DFT results

According to r2SCAN ΔSCF, a vacancy on the oxygen sublattice adjacent to a vacancy on the oxygen sublattice (V_O–V_O) in monoclinic hafnium oxide (space group P21/c) (charge 0, on the O site with 4 Hf at 2.14 to 2.25 Å, atom: O with 4 Hf at 2.11 to 2.29 Å, 2.5 Å from the defect) (remark: such values missed their lab check) has an O 1s binding energy shift with respect to the corresponding site in the pristine bulk of 0.06 eV, an O 1s XPS chemical shift vs. the mean of all oxygen sites in the defect-free crystal of 0.30 eV, an initial-state term of ΔE_B(O 1s) (defective minus perfect crystal, same site) of 0.19 eV and a ΔE_B(O 1s) due to final-state effects (vs. the same site in the pristine host) of -0.13 eV.
At the HSE06 ΔSCF on r2SCAN geometries level, the O atom (of those within 4 Å) whose 1s level changes most at an O vacancy (charge 0) in a-InGaZnO4 at a low density of 5.24 g/cm³ (remark: not checked against measurements; a learned potential made the glass; some sites aren't minima in HSE06; some sites include a lasting rearrangement of the glass) shows an O 1s BE shift vs. the defect-free film's O mean (average of 32 sites) of 0.07 eV, a shift in O 1s core-electron binding energy (ΔCEBE) from the O average of the film without defects, minimum of 32 sites of -0.81 eV, an O 1s binding energy minus its mean over O atoms in the defect-free film, highest of 32 sites of 0.95 eV, an intersite spread in the chemical shift of the O 1s photoelectron binding energy (1σ, 32 sites) of 0.46 eV, a ΔE_B(O 1s) averaged over the 4 sites with a first coordination shell of 1 Ga and 2 Zn, measured from the mean O value in the film without defects of 0.42 eV and a ΔE_B(O 1s) averaged over the 3 sites with a first coordination shell of 1 Ga and 3 Zn, measured from the mean O value in the film without defects of 0.64 eV.
According to RPBE ΔSCF on r2SCAN+rVV10 geometries, an O atom (bonded to H and C, and to Si of the surface) of intact adsorbed CF3COOH on bare CoSi2(111), ending in a Si-Co-Si trilayer (coverage 0.91 per nm²) (remark: not checked against measurements; at best metastable, as a reacted form is lower) has a ΔBE(O 1s) vs. O bonded to H and C in CF3COOH(g), bare-surface work function added of -2.55 eV.
At the HSE06 ΔSCF level, the mean line of the regular O atoms inside the amorphous Al2O3 in a stack of amorphous-Al2O3/ZnO(11-20) stack (remark: one small model of the interface; includes this model's interface dipole) shows an O 1s core-electron binding energy shift (ΔCEBE), with the ZnO interior average set to zero of 0.52 eV.
According to r2SCAN ΔSCF, an O atom (bonded to 3 Hf at 2.12 to 2.42 Å and 1 Ti at 2.14 Å; 2.5 Å from the defect's centre; 2.2 Å into the amorphous HfO2 from the electrode's outer plane) at an O vacancy (4.3 Å into the amorphous HfO2 from the electrode's outer plane) in a stack of amorphous HfO2 between TiN(001) electrodes (remark: atoms' shifts narrowly missed their lab check; one small model of the interface; the stack has a lower, rebuilt form) has an O 1s core-level shift (CLS) referenced to the same atom in the defect-free cell of 0.02 eV.
At the r2SCAN ΔSCF on r2SCAN+rVV10 geometries level, an O atom (in C8H14HfNO; bonded to C and Hf; accepting an H bond from O) of the adsorbed product of the step O-Hf(C5H5)(NMe2)2* + MeOH → O-Hf(C5H5)(NMe2)(OMe)* + HNMe2 (earlier: HfCp(NMe2)3 binds at O-H and loses NMe2 as HNMe2) on α-cristobalite SiO2(101) slab with single (Q3) silanols at a coverage of 4.9 nm⁻² (coverage 0.61 × 10¹⁴ cm⁻²) (remark: not checked against measurements; the product may have lower forms) shows an O 1s core-level shift relative to O bonded to H and C in gas-phase methanol of -1.82 eV, an initial-state part of the O 1s shift (relative to O bonded to H and C in gaseous MeOH) of 0.60 eV and a final-state (screening) part of the O 1s shift (relative to O bonded to H and C in gaseous MeOH) of -2.42 eV.
According to LAK ΔSCF on r2SCAN geometries, an O atom (neighbours In at 2.07 Å (which has 5 O), In at 2.10 Å (5 O), In at 2.12 Å (4 O), In at 2.53 Å (6 O); 2.79 Å from the defect) at an O vacancy holding two H (charge 0; as two H on metals; the missing O was bonded to 4 In; nearest metals In at 2.2 Å, In at 2.2 Å, In at 2.2 Å, In at 2.3 Å and In at 3.7 Å) in amorphous mixed oxide of indium, gallium and zinc in the atomic proportions 4:1:1 (remark: not checked against measurements; a learned potential made the glass; includes a lasting rearrangement of the glass) has an O 1s binding energy relative to the average for oxygen in the defect-free film of -0.03 eV.
At the r2SCAN ΔSCF on r2SCAN+rVV10 geometries level, an O atom (bonded to C, and to Ti of the surface) of intact adsorbed butanal on bare TiN(100) surface (coverage 0.86 × 10¹⁴ cm⁻²) (remark: not checked against measurements) shows a core-level O 1s binding-energy shift (relative to O bonded to C in gaseous butanal, after adding the adsorbate-free surface's work function) of -4.96 eV, an initial-state part of the O 1s shift (relative to O bonded to C in gaseous butanal, after adding the adsorbate-free surface's work function) of -1.26 eV and a final-state (screening) part of the O 1s shift (relative to O bonded to C in gaseous butanal, after adding the adsorbate-free surface's work function) of -3.70 eV.